First-principles data

Task: estimate the RPBE on rescaled r2SCAN geometries result for the bound H–vacancy pair, with the vacancy on the Si site, in Mo₃Si (trimolybdenum silicide) in Pm3̄n, #223 (remark: not checked against measurements).
Answer: base-10 logarithm of the number of vacancies per host atom needed to bind half of the hydrogen atoms at 100 °C -19.6, base-10 logarithm of the number of vacancies per host atom needed to bind half of the hydrogen atoms at 400 °C -11.2 and base-10 logarithm of the number of vacancies per host atom needed to bind half of the hydrogen atoms at 800 °C -7.3

Q: What does TASK give for a C vacancy with N in place of Si beside it near the interface of SiO2 on the polar faces of 4H-SiC (3.8 Å into the 4H-SiC from interface 1, the Si face, (0001), of 4H-SiC against SiO2) (remark: one site in one model; the defect moves or rebonds away from this site; includes a wider rearrangement of the stack; the same calculation in HSE06 missed its lab check)?
A: The thermodynamic charge-state transition energy (-1/-2) measured from the valence band top of 4H-SiC is 1.69 eV and the thermodynamic charge-state transition energy (-2/-3) measured from the valence band top of 4H-SiC is 2.37 eV.

Task: estimate the HSE06 ΔSCF on r2SCAN+rVV10 geometries result for a surface O atom (bonded to 2 Zn, and to Al of the adsorbate; 0.2 Å below the adsorbate-free surface's top heavy atom) beside the adsorbed product of the step O-AlCl2* + H2O → O-AlCl(OH)* + HCl (earlier: AlCl3 monomer binds at O-H and loses Cl as HCl) on amorphous InGaZnO₄ with 6.9 OH groups/nm² (coverage 0.86 per nm²) (remark: its lab check passed, but had no case like this; one small patch, and a learned potential made the glass; the surface is metastable, as it has a lower form; the product may have lower forms).
Answer: O 1s XPS peak position on a binding-energy scale zeroed at the adsorbate-free surface's vacuum level and calibrated with one measured line 534.74 eV and EB(O 1s) − EB(substrate O 1s) 0.20 eV

Task: estimate the ωB97X-D3(BJ) result for gaseous Nb(SH)⁺ (quartet, cation of: (sulfanyl)niobium).
Answer: q_Hirshfeld(Nb) 0.99 e, Hirshfeld partial charge of the hydrosulfido ligand 0.01 e, integrated spin density on the Nb atom (Hirshfeld partitioning) 2.96 and Hirshfeld spin population on the sulfanyl ligand 0.04

Q: What does r2SCAN+rVV10 give for Hf(NMe2)4 adsorbed on fluorinated wurtzite ZnO(10-10), with 11.9 F per nm² (coverage 0.50 per nm², intact) (remark: the surface is metastable, as it has a lower form; a bond of the surface opens)?
A: The net QTAIM charge of the adsorbate is 0.42 e and the adsorption-induced vacuum level shift is -1.43 eV.

Task: estimate the r2SCAN+rVV10//rev-vdW-DF2 result for the reaction Ni(iPr-amd)* → Ni(CH3CH(CH3)NC(CH2)NCH(CH3)CH3)* + H* on Si-terminated NiSi2(111) (iPr-amd: N,N'-diisopropylacetamidinate) (remark: this method puts whole depositions too far uphill).
Answer: ΔE_rxn (species adsorbed separately) 0.73 eV

Q: What does rev-vdW-DF2 give for a 4-layer stack of InSe in AbbA BaaB AccA CaaC stacking (sites lettered from the bottom, anions in capitals) (remark: not checked against measurements)?
A: The unit-cell parameter frozen at the single-layer value is 4.035 angstrom, the interlayer binding energy per unit area per interface is 15.62 meV Å⁻², the out-of-plane potential difference (top minus bottom, in vacuum) is -5.8 mV and the perpendicular 2D polarization P⊥ (positive from bottom to top) is -0.051 pC/m.

Task: estimate the DFT (r2SCAN) result for an O atom (bonded to 1 Ga and 3 Zn; 3.42 Å from the defect) at an O vacancy holding one H (charge +1; as H on metal; the missing O was bonded to 1 Ga and 2 Zn; nearest metals Ga at 1.7 Å, Zn at 1.9 Å, Zn at 2.9 Å, Ga at 3.4 Å and Zn at 3.4 Å) in amorphous In-Ga-Zn oxide (In:Ga:Zn = 1:1:4) (remark: such values missed their lab check; a learned potential made the glass).
Answer: ¹⁷O quadrupole coupling constant (C_Q) 3.62 MHz and quadrupolar asymmetry 0.81

Q: What does scalar-relativistic Hartree-Fock give for a neutral Cl atom interacting with a neutral Tc atom in vacuum (lowest electronic state found, relative to the separate atoms) (remark: not checked against measurements)?
A: The pair interaction energy at an interatomic distance of 1.2 Å is 48.62 eV, the pair interaction energy at an interatomic distance of 1.3 Å is 32.12 eV, the pair interaction energy at an interatomic distance of 1.4 Å is 21.11 eV, the pair interaction energy at an interatomic distance of 1.5 Å is 13.31 eV, the pair interaction energy at an interatomic distance of 1.6 Å is 7.988 eV and the pair interaction energy at an interatomic distance of 1.8 Å is 1.761 eV.

Task: estimate the ωB97M-V//ωB97X-D3(BJ) result for the gas-phase dissociative electron attachment e⁻ + ZnMe(dmae) → Zn(dmae) + CH3⁻ (dmae: 2-dimethylaminoethoxo) (remark: not checked against measurements).
Answer: thermochemical threshold at 0 K 3.18 eV

Task: estimate the transition-state theory on r2SCAN+rVV10 result for the reaction O-H* + Mo(NtBu)2(NMe2)2 → O-Mo(NtBu)2(NMe2)* + HNMe2 (Mo(NtBu)2(NMe2)2 = bis(tert-butylimido)bis(dimethylamido)molybdenum) at a full inhibitor layer of butylphosphonic acid (bound by BuPO3H2 + OH* → PC4H10O3* + H2O; 5.4 per nm²), less one molecule per cell, on amorphous Al2O3 with 7.2 OH per nm² (1.11 nm² cell, gas at 10 Pa) (remark: not checked against measurements; crowded by its periodic images; from a constrained structure, not a true saddle; one patch of a glass that a learned potential made; the reference layer relaxed to a lower form; the slab has a lower form; with estimated vibrations).
Answer: log10 of the first-order pre-exponential factor for reaction of the adsorbed species in s⁻¹ at 250 °C 10.2 and log10 of the surface reaction rate constant relative to the adsorbed state, k in s⁻¹, T = 250 °C -70.4

Task: estimate the LC-ωPBE-D3(BJ)/SMD//B3LYP-D4 result for the solution-phase reaction HF + SiH(OH)₂(OSiH₃) → SiH₃(OH) + SiHF(OH)₂ (solvent: water) (undissociated molecules at 1 mol/L in pure water, no explicit solvent) (remark: checked against only a few measurements; the continuum hydrates HF too weakly).
Answer: Gibbs free energy change for the reaction at 25 °C -29.1 kJ mol⁻¹

Task: estimate the transition-state theory on rev-vdW-DF2//r2SCAN+rVV10 result for MoO2Cl2 adsorbed on a full inhibitor layer of acetylacetone (enol) (bound by Hacac + OH* → C5H7O2* + H2O; 3.3 per nm²), less one molecule per cell, on amorphous HfO2 with 6.7 OH per nm² (1.19 nm² cell) (remark: not checked against measurements; one patch of a glass that a learned potential made; with estimated vibrations).
Answer: Arrhenius desorption activation energy of the intact molecule at 400 °C 0.88 eV, log10(k_des/s⁻¹) for molecular desorption at 250 °C 9.5, log10(k_des/s⁻¹) for molecular desorption at 400 °C 11.4 and log10(k_des/s⁻¹) for molecular desorption at 550 °C 12.5

Task: estimate the HSE06 on r2SCAN geometries result for boron impurity on a carbon site at a pure-edge Lomer dislocation in C (carbon) in Fd3̄m, #227 (Burgers vector 1/2⟨110⟩, line along ⟨110⟩, glide plane (001), core structure: 5/7 ring, one defect per 10.1 Å of line) (remark: not checked against measurements; the crystal between the cell's cores is strongly sheared).
Answer: thermodynamically stable defect charge state at the core, midgap Fermi level -1 e and lowest-formation-energy charge state in the bulk crystal, EF at midgap -1 e

Q: What does r2SCAN+rVV10 give for a top Zr atom (originally bonded to 6 F) carrying 4 HCOO (the surface has 4 F fewer) on (100) crystal plane of beta-phase ZrF₄, as a surface (1.54 nm² cell) (remark: a state may be metastable)?
A: The Bader atomic charge of Zr is 2.90 e, the total net charge on the ligands (Bader) is -2.64 e, the distance the Zr atom is displaced outwards is 0.13 angstrom, the shortest bond distance from the Zr atom to the surface is 2.09 angstrom and the no. of Zr-surface bonds left is 5.

Task: estimate the r2SCAN+rVV10 result for the band of the scissor of CH2 bonded to C and Si (one mode per cell) at the reacting site after the step O-H* + Si(nPr)(OMe)3 → O-Si(nPr)(OMe)2* + MeOH on amorphous SiO₂ with 4.1 OH/nm² (1.5 nm² cell) (remark: not checked against measurements; one small patch, and a learned potential made the glass; the product may have lower forms).
Answer: IIR per cell (E ⊥ surface) 2.5 km/mol